Simulation summary

Formula	System	Method	Remark	s-projected atomic spin population (PAW sphere) [electrons]	n<sub>p</sub>↑ − n<sub>p</sub>↓ within the atomic PAW sphere [electrons]	n<sub>d</sub>↑ − n<sub>d</sub>↓ in the atom's PAW sphere [electrons]
amorphous InGaZnO4 of low density (4.75 g/cm³)	In atom (neighbours O at 2.02, 2.06, 2.06 and 2.11 Å; nearest metal Zn at 3.26 Å; 4.72 Å from the defect) at an O vacancy holding one H (charge 0; as H on metal; the missing O was bonded to 2 In and 1 Ga; nearest metals Ga at 1.8 Å, In at 2.2 Å, In at 2.4 Å, Ga at 3.3 Å and Zn at 3.3 Å)	r²SCAN	a learned potential made the glass; it may ionize in a larger cell; this form is never the stable one in HSE06	0.008	0.003	0.001